Within r2SCAN, from the optical spectrum, trigonal Ba2C6F5Sr [P3m1, #156] is found to have a plasma energy of the free electrons of 3.02 eV.

Within r2SCAN+U, CuHgO2 [P21/c] is found to have a shear modulus of 30 GPa and a Young's modulus of 80 GPa.

The (170) surface of CaRhSn2 [Cmcm] was studied in r2SCAN, where its work function equals 3.39 eV.

hexagonal BeSiTh [P63/mmc, #194] was studied in r2SCAN, where its least Grüneisen parameter of a zone-centre line above 50 cm⁻¹ equals 0.95, its highest zone-centre line's Grüneisen parameter equals 1.41, its highest zone-centre line's slope with pressure equals 6.97 cm⁻¹ per GPa, its highest vibration at Γ, without the longitudinal shift equals 569 cm⁻¹, its highest Raman-active line's slope with pressure equals 6.93 cm⁻¹ per GPa and its bulk modulus under hydrostatic pressure equals 115 GPa.

Within r2SCAN+rVV10, the (01-12) surface of trigonal Pb3SeTe2 [P-3m1, #164] is found to have a surface energy of 0.35 J/m².

monoclinic As2Sr [P21/c, #14] was studied in a learned potential, on a structure that the potential relaxed and DFT didn't, where its volume by a learned potential, on a structure that it relaxed and DFT didn't equals 26.78 Å³ per atom, its formation energy by a learned potential, on a structure that it relaxed and DFT didn't equals -0.860 eV per atom and its energy above rivals by a learned potential, on a structure that it relaxed and DFT didn't equals 35 meV per atom.

hexagonal C12KLi [P6/mmm, #191] was studied in r2SCAN, where its formation energy equals -0.03 eV per atom.

Within r2SCAN+U, monoclinic CuGeO3 [P21/c, #14] is found to have a formation energy of -1.41 eV per atom.

Within strained cells' stresses (r2SCAN), orthorhombic Sb2Zn [Pna21, #33] (temperature: 900, bands: hse06, carriers: electrons, doping: 19) is found to have a longitudinal modulus, as AMSET was given it of 77 GPa.

CuAuO2 [P21/c] (temperature: 600, bands: hse06, carriers: electrons, doping: 19) was studied in strained cells' stresses (r2SCAN+U), where its longitudinal modulus, as AMSET was given it equals 105 GPa.

hexagonal SSc2Se [P-6m2, #187] (spin-orbit: if heavy) was studied in phonons alone in r2SCAN, at 300 K, where its phonon-limited resistivity at 300 K in r2SCAN, with any correction for spin-orbit coupling equals 34.94 μΩ cm and its mean free path of electrons at 300 K in r2SCAN, with any correction for spin-orbit coupling equals 5.7 nm.

Within HSE06, rhombohedral K2NbO6Ta [R3m, #160] is found to have a volume of 12.8 Å³ per atom.